Task: estimate the r2SCAN+rVV10 result for Y5Ge6 [Cmmm].
Answer: E_form -0.9 eV per atom

Task: estimate the DFT (r2SCAN) result for BiNi2ScO6 [R3].
Answer: average volume per atom 11 Å³ per atom

Task: estimate the r2SCAN+U result for O3V2 [C2/c].
Answer: E(lowest non-altermagnetic order) − E(lowest altermagnetic order) -15.9 meV per magnetic atom

Q: What does r2SCAN+rVV10 give for a (10-12)-oriented surface of PbTe [P63/mmc] (remark: perhaps lowered by a distortion)?
A: The surface energy γ is 0.4 J/m^2.

Task: estimate the DFT (r2SCAN) result for a (3-2-12)-oriented surface of GaV8 [R-3].
Answer: surface energy γ 2.5 J/m^2

Q: What does r2SCAN+U give for cubic BaF2 [Fm-3m]?
A: The E_form is -4.2 eV per atom.
In the lab, it shows a formation enthalpy of -286.9 kcal/mol (single crystal, 298 K).

Task: estimate the DFT (r2SCAN) result for Ca2NdO6Ru [Pc].
Answer: average volume per atom 13 Å³ per atom

Task: estimate the DFT (r2SCAN) result for a (0001)-oriented surface of O12VY6 [R-3].
Answer: surface energy γ 0.8 J/m^2